Calculated properties

| compound | system | theory | remark | result |
|---|---|---|---|---|
| bare (111)-oriented Ir | band of the antisymmetric N-C stretch of CH3 bonded to N (mixed with the rock of CH3 bonded to N; the 3rd highest in wavenumber of 3 such; 3 modes per cell) at the reacting site after the step Ti(NMe2)4 → Ti(NMe2)3* + NMe2*, slab model with a cell area of 1.0 nm² | rev-vdW-DF2 | not checked against measurements; the product may have lower forms | infrared intensity (per cell, field normal to the surface) 0.2 km/mol |
| 2×1-reconstructed (100) face of silicon with one hydrogen atom chemisorbed on every dimer atom | band of the wag of H bonded to two B (mixed with the motion of the slab's own bonds; Si-B stretch of BH bonded to B and Si; the lower in wavenumber of 2 such; one mode per cell) at the reacting site after the step Si-H* + B2H6 → Si-B2H5* + H2, slab model with a cell area of 1.2 nm² | PBEsol | not checked against measurements; the product may have lower forms; rough, from few k-points | infrared intensity (per cell, summed over both in-plane directions) 35 km/mol |
| adsorbate-free α-quartz SiO2(0001) closed by ≡Si-O-Si≡ bridges | band of the antisymmetric Si-O stretch of O bonded to two Si (one mode per cell) at the reacting site after the step SiMe3(NMe2) → SiMe3* + NMe2*, slab model with a cell area of 1.4 nm² | rev-vdW-DF2 | not checked against measurements; the product may have lower forms | infrared intensity (per cell, field normal to the surface) 180 km/mol |
| hydroxylated α-Al2O3(0001) with a bridging OH density of 15.3 nm⁻² | band of the torsion of OH bonded to Hf (one mode per cell) at the reacting site before the step O-H* + O-Hf(OH)3* → (O)2Hf(OH)2* + H2O (earlier: HfCl4 binds at O-H and loses Cl as HCl, then H2O replaces the grafted group's Cl with OH, releasing HCl (three times)), slab model with a cell area of 1.4 nm² | r²SCAN+rVV10 | not checked against measurements; less sure, as it couples to atoms that were held | infrared intensity (per cell, field normal to the surface) 26 km/mol |
| amorphous Si3N4 surface terminated with 4.3 NH2 and 4.3 NH groups per nm² | band of the N-H stretch of NH bonded to Hf and Si (one mode per cell) at the reacting site after the step N-H* + Hf(NMe2)4 → N-Hf(NMe2)3* + HNMe2, slab model with a cell area of 1.2 nm² | PBEsol | not checked against measurements; one small patch, and a learned potential made the glass; the product may have lower forms; rough, from few k-points | infrared intensity (per cell, summed over both in-plane directions) 1.4 km/mol |
| amorphous InGaZnO4 with 6.9 OH/nm² | band of the O-H stretch of OH bonded to Ga (one mode per cell) at the reacting site after the step O-H* + O-AlMe2* → (O)2AlMe* + CH4 (earlier: AlMe3 monomer binds at O-H and loses Me as CH4), slab model with a cell area of 1.2 nm² | PBEsol | not checked against measurements; one small patch, and a learned potential made the glass; another conformer than in r2SCAN+rVV10; the product may have lower forms; rough, from few k-points | infrared intensity (per cell, summed over both in-plane directions) 16 km/mol |
| OH/H-terminated Ge(100)-(2×1) (one of each per dimer, all OH on the same side of the dimer row) | band of the antisymmetric N-C stretch of CH3 bonded to N (3 modes per cell) at the reacting site after the step O-H* + Hf(NMe2)4 → O-Hf(NMe2)3* + HNMe2, slab model with a cell area of 1.3 nm² | PBEsol | not checked against measurements; another conformer than in r2SCAN+rVV10; the product may have lower forms; rough, from few k-points | infrared intensity (per cell, summed over both in-plane directions) 96 km/mol |
| bare Ru(0001) | band of the rock of CH3 bonded to three Ru (the higher in wavenumber of 2 such; one mode per cell) at the reacting site after the step AlMe2(OiPr) → AlMe(OiPr)* + Me*, 1.0 nm² cell | PBEsol | not checked against measurements; the product may have lower forms | infrared intensity (per cell, field normal to the surface) 0.1 km/mol |
| hydroxylated monoclinic HfO2(-111), with 2.3 terminal OH and 2.3 bridging OH per nm² | band of the O-H stretch of hydrogen-bonded OH bonded to two Hf (2 modes per cell) at the reacting site before the step O-H* + ZrCl4 → O-ZrCl3* + HCl, 1.3 nm² cell | r²SCAN+rVV10 | not checked against measurements | infrared intensity (per cell, field normal to the surface) 75 km/mol |
| bare Mo(110) | band of the Ti-Cl stretch of Cl bonded to Mo and Ti (one mode per cell) at the reacting site after the step TiCl2* → TiCl* + Cl* (earlier: TiCl4 dissociates at its bond to Cl, then the fragment gives Cl to the face), 1.1 nm² cell | PBEsol | not checked against measurements; the product may have lower forms | infrared intensity (per cell, field normal to the surface) 3.8 km/mol |
| hydroxyl-terminated hexagonal La2O3(0001) with a surface OH density of 10.0 nm⁻² | band of the bend of OH bonded to two La (mixed with the bend of OH bonded to three La; the 2nd highest in wavenumber of 3 such; one mode per cell) at the reacting site before the step O-H* + MoO2Cl2 → O-MoO2Cl* + HCl, slab model with a cell area of 1.2 nm² | r²SCAN+rVV10 | not checked against measurements; one of several forms of this termination | infrared intensity (per cell, field normal to the surface) 24 km/mol |
| AlN(10-10), with one OH on each top Al and one H on each top N | band of the bend of NH bonded to three Al (the lower in wavenumber of 2 such; one mode per cell) at the reacting site after the step O-H* + HfCl4 → O-HfCl3* + HCl, 0.9 nm² cell | r²SCAN+rVV10 | not checked against measurements; the product may have lower forms | infrared intensity (per cell, field normal to the surface) 30 km/mol |